| Crystal | Symmetry | Case | Theory | Result |
|---|---|---|---|---|
| monoclinic Al2Ga3As3P2 | No. 8 | - | HSE06 | lowest optical phonon at the zone centre (negative if imaginary) 74.76 cm⁻¹ |
| SrMgPt2Al | I-4m2 | - | HSE06 | lowest optical phonon at the zone centre (negative if imaginary) 91.76 cm⁻¹ |
| D022 Ni3V | - | (001) biaxial strain, ε = -1.5% | PBEsol | lowest optical phonon at the zone centre (negative if imaginary) 216.8 cm⁻¹ |
| hexagonal Mn3Ge | No. 194 | -2.25% [0001] uniaxial strain | PBEsol | lowest optical phonon at the zone centre (negative if imaginary) 127.5 cm⁻¹ |
| tetragonal CuRuNb2 | No. 123 | - | PET-OMat-S (machine-learned potential) | lowest optical phonon at the zone centre (negative if imaginary) 136.5 cm⁻¹ |
| orthorhombic barium disulfide | No. 71 | - | GAM | lowest optical phonon at the zone centre (negative if imaginary) 88.17 cm⁻¹ |
| tetragonal Co2ZrLa | No. 123 | - | MACE-MPA-0 (machine-learned potential) | lowest optical phonon at the zone centre (negative if imaginary) 45.45 cm⁻¹ |
| LiTiTe2 | P-3m1 | - | MACE-MPA-0 (machine-learned potential) | lowest optical phonon at the zone centre (negative if imaginary) 94.31 cm⁻¹ |
| tetragonal La2Mg3Sr | No. 123 | - | PBEsol | lowest optical phonon at the zone centre (negative if imaginary) 70.23 cm⁻¹; resistivity from phonons at 300 K (in the basal plane) 71.93 μΩ cm; resistivity from phonons at 300 K (along c) 77.26 μΩ cm; electron-phonon coupling constant λ 0.486; electrons' mean free path at 300 K 3.325 nm |
| perovskite potassium zinc trifluoride | No. 221 | (001) in-plane biaxial strain of +3%, no out-of-plane cell relaxation | PBEsol | lowest optical phonon at the zone centre (negative if imaginary) 96.50 cm⁻¹ |
| tetragonal In2AgSbTe2 | No. 119 | - | rVV10 | lowest optical phonon at the zone centre (negative if imaginary) 24.52 cm⁻¹ |
| triclinic SnCdCuAgSeS3 | No. 1 | (010) in-plane biaxial strain of +3%, no out-of-plane cell relaxation | r2SCAN | lowest optical phonon at the zone centre (negative if imaginary) 45.57 cm⁻¹ |